Simulation summary

Within DFT (LDA), ordered In0.5Ga0.5S (space group No. 160) is found to have a direction-averaged hole mass m_h (harmonic mean) of 0.245 m_e.
Within PBE+D3(BJ), zincblende AlSb (under uniaxial strain of +1% in the [111] direction, other dimensions fixed) is found to have a direction-averaged hole mass m_h (harmonic mean) of 0.175 m_e. In experiments on unstrained AlSb (F-43m), the hole mass is 0.4 m_e (mean value).